First-principles data

1. hexagonal SrYO(BO₃) (P6̄2m, no. 189): DFT-r2SCAN mass density 4.19 g/cm3, E_coh 6.60 eV atom⁻¹
2. monoclinic Li₅MgNi₂ScIrO₁₀ (C2, no. 5): DFT-r2SCAN shear modulus G 88 GPa, Young modulus 213 GPa
3. trigonal Co₂Rh₃ (P3̄m1, no. 164), (0001) slab: DFT-r2SCAN surface energy γ 1.6 J m⁻²
4. orthorhombic YNiB (Cmce, no. 64), spin-unpolarized: DFT-r2SCAN mass density 5.78 g/cm3, E_coh 5.46 eV atom⁻¹, DOS at EF 0.587 per eV per atom
5. monoclinic Bi₂O₂(SO₄) (C2/c, no. 15): r2SCAN+rVV10 calculated energy band gap 3.3 eV
6. cubic FeBe₄Al (F4̄3m, no. 216): DFT-r2SCAN magnetic moment per atom 0.0 Bohr magnetons per atom
7. BiSc3O6 (Ia-3): r2SCAN+rVV10 mass density 5.61 g/cm3, E_compound − E_competing phases 91 meV/atom, E_coh 6.41 eV atom⁻¹
8. cubic ScNiSb (F4̄3m, no. 216), (110) slab, spin-unpolarized: DFT-r2SCAN (remark: perhaps lowered by a distortion) surface energy γ 0.3 J m⁻²